Calculations on substitutional Si on the Al site (site 2 of 2) in Sc2InAl3N6 [P-3m1, no. 164] (1 out of 12) with r²SCAN+D3(BJ)-ATM yield a substitution energy of 2.31 eV.
Calculations on Cd5ZnS6 [Pm] with DFT (LDA) yield a calculated maximum gap around the Fermi energy of 0.873 eV and a calculated energy gap between occupied and unoccupied states of 0.873 eV.
With HSEsol, we obtain for a film, in (001) orientation, of EuVO4 (around 11 Å in thickness) a magnetic moment per atom of 1.00 μ_B/atom.
Calculations on Hf2SiAsTe2 [P-4m2, no. 115] with DFT (LDA) yield an elastic stiffness c33 of 46.18 GPa, an elastic stiffness c44 of 26.67 GPa and a polycrystalline Poisson's ratio ν (Hill average) of 0.209.